Calculated properties

Formula	Space group	Case	Method	Remark	Marcus capture barrier (electron capture at charge +1) [eV]	Classical capture barrier from the configuration-coordinate curves (hole capture at charge 0) [eV]	Marcus capture barrier (hole capture at charge 0) [eV]
α-quartz SiO2	P3221	Mg dopant on a Si site neighboring the H interstitial, net magnetization 0 μB (q = +1), 1 μB (q = 0), metastable geometry for q = +1	DD-r2SCAN	it has rearranged away from the named sites; a lower electronic state was found; one vibration describes it poorly; such barriers missed their lab check, and real ones can be far lower	0.46	0.80	0.22